Computed values

adsorbed NH₂ on the (211) surface of iridium, cell cross-section 1.09 nm^2
functional: r2SCAN+rVV10//rev-vdW-DF2
remark: the surface itself rearranges; at best metastable in rev-vdW-DF2
mean formation energy per adsorbate (17.4 per nm², against NH3(g) and H2(g)): 0.33 eV

the gas-phase ion-pair formation e⁻ + SeOCl → SeO⁺ + Cl⁻ + e⁻
functional: CCSD(T)//ωB97X-D3(BJ)
remark: not checked against measurements
thermochemical threshold energy at 0 K: 8.57 eV

a-In–Ga–Zn–O with cation ratio In:Ga:Zn = 1:3:6, Ga atom (bonded to 4 O; 2.07 Å from the defect) at an O vacancy (charge +2; the missing O was bonded to 1 Ga and 3 Zn; nearest metals Ga at 2.1 Å, Zn at 2.4 Å, Zn at 2.4 Å, Zn at 2.6 Å and Zn at 2.9 Å)
functional: LAK on r2SCAN geometries
remark: such values missed their lab check; a learned potential made the glass; includes a lasting rearrangement of the glass
quadrupole coupling C_Q of ⁷¹Ga: 19.9 MHz

bare W(110) slab, MoOCl4 adsorbed on a full inhibitor layer of acetylacetone (enol) (bound by Hacac → C5H7O2* + ½ H2; 2.7 per nm²), simulation cell cross-section 1.48 nm²
functional: r2SCAN+rVV10
remark: the adsorbed precursor is ionized, so this holds only at about one per cell
shortest distance from the molecule's Mo to an inhibitor's H: 2.52 Å
height of the precursor's Mo above the undisturbed layer's top heavy atom: 2.8 Å
net Bader charge of the adsorbed molecule: -0.85 e

Ti(CH3NCH2)(N(CH3)2)2Cp adsorbed on Al-terminated γ-TiAl(110)
functional: RPBE//rev-vdW-DF2
remark: the same calculation in rev-vdW-DF2 missed its lab check
formation energy (against Ti(s), CH4(g), NH3(g) and H2(g)): 13.10 eV

the reaction CH3O* → HCHO* + H* on Si-terminated HfSi(210) (axes b < c < a)
functional: rev-vdW-DF2
C-H distance in the transition state (breaking bond): 1.71 Å
magnitude of the transition state's imaginary frequency (rigid slab): 846 cm-1
net Bader charge on the adsorbate in the transition state: -1.07 e
zero-point correction to the forward barrier: -0.19 eV

surface reaction NH_ad → H_ad + N_ad on the mixed Ru–Si termination of RuSi(110) (structure type CsCl)
functional: harmonic transition-state theory on rev-vdW-DF2
remark: this method missed its lab check on barriers
log10 of the forward rate constant in s⁻¹ (200 °C): 0.0
log10 of the forward rate constant in s⁻¹ (300 °C): 2.3
log10 of the forward rate constant in s⁻¹ (400 °C): 4.0
log10 of the backward rate constant in s⁻¹ (300 °C, per site at unit coverages): 6.2

gaseous ZrHF3, name: trifluorohydridozirconium
functional: ωB97M-V//ωB97X-D3(BJ)
change in the cation's energy on relaxing from the neutral's geometry: -0.92 eV